Compound & System & Theory & Remark & O 1s binding energy shift in the initial-state approximation, relative to the O mean in the pristine film [eV] & Initial-state O 1s core-level binding energy shift relative to the same atom in the defect-free structure [eV] \\
\hline
amorphous InGaZnO4 (cooled at 3 K/ps) & O atom (of a hydroxyl; neighbours Zn at 2.04 Å (which has 5 O), Ga at 2.06 Å (5 O), Zn at 2.15 Å (6 O); H at 0.972 Å; 0.97 Å from the defect) at interstitial H (charge -1; as a hydroxyl; nearest metals Zn at 2.5 Å, Zn at 2.6 Å, Ga at 2.7 Å, Zn at 2.8 Å and Ga at 3.2 Å) & r2SCAN & not checked against measurements; a learned potential made the glass; metals trap two of the electrons, and in HSE06 such forms are almost never as stable as charge +1; includes a lasting rearrangement of the glass; without the cell's charged background, about 0.2 eV higher per unit of positive charge; with the core hole its sign may differ & 0.72 & 0.41 \\